## (001) Pb3Bi24ThTe12Se12S4 surface in Cm
r²SCAN results
r2SCAN E_ads(H2O, molecular): -0.13 eV

## Li4MgO3 in R-3m
r²SCAN results
crystallographic density D_x: 2.52 g cm⁻³
decomposition energy ΔE_d (compound minus competing phases): 27 meV atom⁻¹
cohesive energy per atom: 4.27 eV per atom

## (01-11) RuIr2Zn9 surface in P-3m1
r²SCAN results
specific surface energy: 1.18 J/m2

## (010) Sc2SiAs surface in Cmcm
the study of adsorption in HSE06 (starting from r2SCAN's structures) results
hybrid-DFT (HSE06) adsorption energy for *O: 0.32 eV

## Zr2OsPd2Cd2 in I4/mmm
r²SCAN results
crystallographic density D_x: 10.58 g cm⁻³
decomposition energy ΔE_d (compound minus competing phases): 22 meV atom⁻¹
cohesive energy per atom: 4.78 eV per atom
electronic density of states at the Fermi level N(E_F): 0.44 per eV per atom

## Ru2Si2O9 in Cm
r2SCAN+rVV10 results
total magnetic moment per atom: 0.00 Bohr magnetons per atom

## K16Cd8OTe15 in P-1
r2SCAN+rVV10 results
total magnetic moment per atom: 0.00 Bohr magnetons per atom

## Pb2Si2O7 in C2
r²SCAN results
enthalpy of formation: -2.10 eV per atom